DFT results

## Ba2AgO2I [#166]
GW (G0W0 from r2SCAN) results
computed band gap E_g: 3.77 eV

## CrCoNi2 [#123]
MACE-MPA-0 (machine-learned potential) results
bulk modulus K: 212 GPa

## CsRbAu2O4 [#38], external pressure of 1 GPa
HSE06 results
computed band gap E_g: 3.30 eV

## ordered HgS0.8Se0.2 [#160]
r²SCAN results
a-axis lattice constant: 4.226 Å
unit-cell edge length c: 51.83 Å
ρ_calc: 7.521 g cm⁻³
mean nearest-neighbour distance: 2.574 Å

## CdHBr [#1]
GGA-PBEsol results
remark: doubtful
unit-cell edge length c: 11.95 Å

## Sc2AsPSe8 [#1], with the lattice vectors of Au2AsPSe8
B3LYP results
remark: doubtful
computed band gap E_g: 1.02 eV

## Mg3CdSTe3 [R3m]
GGA-PBEsol results
orientationally averaged effective hole mass (harmonic average): 0.373 m_e
isotropic shear modulus μ (Hill approximation): 13.17 GPa
modulus of elasticity (Hill average): 35.69 GPa
elastic constant C11: 64.14 GPa
elastic constant C12: 34.16 GPa

## Lu2InS [#166]
r²SCAN results
ΔE_f: -1.31 eV per atom

## Y3Au2In [#123], under biaxial strain of +1% in the (100) plane
PET-OMat-S (machine-learned potential) results
remark: without LO-TO splitting
highest-frequency Γ mode without LO–TO splitting: 152 cm-1

## BaAu2Cu3 [#191]
SG4 results
electronic DOS in a window of about ±0.2 eV centered on the Fermi energy: 0.410 states/eV per atom

## SrCaHf2O6 [#44]
HSE06 results
remark: doubtful: it includes the strain energy of another functional's geometry
ΔE_f: -3.54 eV per atom

## In4Ga3Sb3As4 [R3m]
PET-OMat-S (machine-learned potential) results
lowest Γ-point phonon frequency excluding acoustic modes (imaginary reported as negative): 22.78 cm-1

## TlSe-type In0.5Ga0.5Te [#140]
r²SCAN results
atomic volume: 30.9 Å³ per atom

## TiTe2 [#194]
SCAN results
electronic DOS in a window of about ±0.2 eV centered on the Fermi energy: 0.556 states/eV per atom

## CaLuS2 [#166]
GGA-PBEsol results
ΔE_f: -2.10 eV per atom

## MgTi3N [Pm-3m]
GGA-PBEsol results
electronic DOS in a window of about ±0.2 eV centered on the Fermi energy: 0.604 states/eV per atom
direction-averaged ω_p: 3.208 eV
direction-averaged resistivity scaling figure of merit (ρ_0λ): 14.91 10⁻¹⁶ Ω m²

## Ba4AgZn [P4/mmm]
HSE06 results
lowest Γ-point phonon frequency excluding acoustic modes (imaginary reported as negative): 21.68 cm-1

## H2AlBr5 [P1]
HSE06+D3 results
a-axis lattice constant: 5.600 Å
lattice constant b: 7.064 Å
unit-cell edge length c: 7.108 Å
ρ_calc: 2.906 g cm⁻³
mean nearest-neighbour distance: 1.831 Å

## Ru4CoNi5 [#10]
HSEsol results
electronic DOS in a window of about ±0.4 eV centered on the Fermi energy: 0.513 states/eV per atom
spin polarization near E_F: -6.50 %
largest local spin magnetic moment μ_spin: 2.118 Bohr magnetons

## Zr5Sn [#65]
GGA-PBEsol results
ΔE_f: -0.28 eV per atom

## TeP2O6F2 [#147], under biaxial strain of +0.5% in the (0001) plane
rVV10 results
energy relative to the unstrained structure: 0.106 meV per atom
avg. in-plane stress (+ = tension): 0.231 GPa

## Ti3In5 [#47]
GGA-PBEsol results
atomic volume: 19.4 Å³ per atom

## PbRuTeO6 [P312], -1% biaxial strain in the (0001) plane
r²SCAN results
remark: without LO-TO splitting
highest-frequency Γ mode without LO–TO splitting: 658 cm-1

## Zn2ScAl3O8 [#166]
r2SCAN+D3(BJ)-ATM results
orientationally averaged effective hole mass (harmonic average): 1.327 m_e

## TlAsTe2 [#160]
LDA results
ΔE_f: -0.11 eV per atom

## Na4ZnAs2 [#166]
r²SCAN results
effective mass of electrons: 0.19 m_e

## Cu2HgBr3I [#1]
LDA results
computed band gap E_g: 0.37 eV

## Mg2Cd3S2Te3 [#44]
HLE17 results
computed minimum direct energy gap: 1.643 eV

## LaCuSb [#109]
GGA-PBEsol results
basal-plane ρλ: 18.72 10⁻¹⁶ Ω m²
bulk resistivity × MFP, c direction: 27.51 10⁻¹⁶ Ω m²
Poisson's ratio ν_H in the Hill approximation: 0.254
longitudinal sound velocity v_l (polycrystalline): 4.445 km s⁻¹
v_t (polycrystal): 2.554 km s⁻¹
Debye temperature Θ_D from the average sound velocity: 293.1 K

## Hf2ZrC2 [#166]
LDA results
ΔE_f: -0.82 eV per atom

## GaSF [P3m1]
HSE06+D3 results
atomic volume: 19.6 Å³ per atom

## SnAlF5 [Immm]
LDA results
computed band gap E_g: 3.76 eV